First-principles data

Pb2NiF6 (P-3) by DFT-HSE06 -> orientationally averaged effective hole mass (harmonic average) 2.250 m₀, largest on-site spin moment 1.803 Bohr magnetons